Computed values

WIr2Ga (P4/mmm) by LDA → density of states within about 0.2 eV of the Fermi energy 0.370 states/eV per atom, average Fermi velocity 6.520 10⁵ m/s
Ta$_{2}$Nb (P$\bar{3}$m1, #164), (10$\bar{1}$0)-oriented surface, 4.0 Å thin film by WC → density of states within about 0.2 eV of the Fermi energy 1.696 states/eV per atom
Ca3Pd2Au, (110) film, about 7 Å thick, with Hg for the outermost Au by PBEsol (remark: doubtful) → density of states within about 0.2 eV of the Fermi energy 0.368 states/eV per atom
MnN (I4/m), (110) surface, 5.3 Å film by HSE12 → density of states within about 0.2 eV of the Fermi energy 0.212 states/eV per atom
SrAg$_{2}$GaGe (I4mm, #107), (100)-oriented surface, 9.0 Å thin film by r2SCAN → density of states within about 0.2 eV of the Fermi energy 0.338 states/eV per atom
Ca2Mg3La (P4/mmm) by r2SCAN → density of states within about 0.2 eV of the Fermi energy 0.941 states/eV per atom
TiCo (Cmcm, #63), (001)-oriented surface, 7.9 Å thin film by r2SCAN+rVV10 → density of states within about 0.2 eV of the Fermi energy 0.803 states/eV per atom
V$_{2}$WFe (Fm$\bar{3}$m, #225), (110)-oriented surface, 6.2 Å thin film by LDA (remark: doubtful) → density of states within about 0.2 eV of the Fermi energy 1.147 states/eV per atom, near-E$_{F}$ spin polarization -8.81 %, maximum spin magnetic moment on a single atom 1.627 μ_B
Ce$_{4}$N$_{2}$Se$_{3}$, (110) slab, ~8 Å thick, outermost Se replaced by S by PBEsol → density of states within about 0.2 eV of the Fermi energy 2.960 states/eV per atom, near-E$_{F}$ spin polarization 87.23 %, maximum spin magnetic moment on a single atom 0.756 μ_B
Ba$_{3}$Au$_{4}$ (Immm, #71), (100)-oriented surface, 10.9 Å thin film by r2SCAN+D3(BJ) → density of states within about 0.2 eV of the Fermi energy 0.625 states/eV per atom
RuRhPt2Al4 (P4mm), (110) surface, 10.9 Å film by mBEEF → density of states within about 0.2 eV of the Fermi energy 0.317 states/eV per atom
Au$_{7}$CuAl$_{2}$ (I4/mmm, #139), (100)-oriented surface, 8.3 Å thin film by HSE06 (remark: doubtful) → density of states within about 0.2 eV of the Fermi energy 0.331 states/eV per atom
La$_{2}$PtCuGe$_{4}$ (Amm2, #38), (010)-oriented surface, 6.5 Å thin film by N12 → density of states within about 0.2 eV of the Fermi energy 0.711 states/eV per atom
SrPdNiGa$_{5}$ (Imm2, #44) by HSE06 → density of states within about 0.2 eV of the Fermi energy 0.231 states/eV per atom
Ag$_{6}$Al (R$\bar{3}$, #148), (0001)-oriented surface, 4.7 Å thin film by PBEsol (remark: doubtful) → density of states within about 0.2 eV of the Fermi energy 0.340 states/eV per atom
Cu$_{2}$SnBi (P$\bar{3}$m1, #164), (10$\bar{1}$0)-oriented surface, 7.3 Å thin film by SOGGA → density of states within about 0.2 eV of the Fermi energy 0.334 states/eV per atom